DFT results

Q: What does PBEsol give for Mg solute diffusion in the bcc Mo lattice (remark: the same calculation in r2SCAN missed its lab check)?
A: The Q = E_f + Em (E_f = 0 if no defect must form) is 4.15 eV.